Computed values

Calculations on H2NbBiO6 (R-3, No. 148) with SevenNet-l3i5 (machine-learned potential) (remark: without LO-TO splitting) yield an ω_max(Γ) of 1275 cm⁻¹.
Calculations on InScGaAlO6 (R3) with MACE-MPA-0 (machine-learned potential) (remark: without LO-TO splitting) yield an ω_max(Γ) of 646 cm⁻¹.
With PET-OMat-S (machine-learned potential), we obtain for manganese(II) selenide (P63/mmc, No. 194) (under uniaxial strain of +1% in the [0001] direction) (remark: without LO-TO splitting) an ω_max(Γ) of 186 cm⁻¹.
Calculations on Ge3C (P-4m2, No. 115) with GFN1-xTB (tight binding) (remark: without LO-TO splitting) yield an ω_max(Γ) of 442 cm⁻¹.
Calculations on hcp lithium metal (+3.6% [11-20]/[1-100] shear strain) with RPBE (remark: without LO-TO splitting) yield an ω_max(Γ) of 323 cm⁻¹.
With PET-MAD-S 1.6 (machine-learned potential), we obtain for Sn3In (Pm-3m, No. 221) (remark: without LO-TO splitting) an ω_max(Γ) of 87 cm⁻¹.
Calculations on NiAs-type nickel(II) telluride (under uniaxial strain of -2% in the [0001] direction) with LDA (remark: without LO-TO splitting) yield an ω_max(Γ) of 244 cm⁻¹.
With PET-OMat-S (machine-learned potential), we obtain for LiBiCl6 (R-3, No. 148) (under uniaxial strain of +2% in the [0001] direction) (remark: without LO-TO splitting) an ω_max(Γ) of 259 cm⁻¹.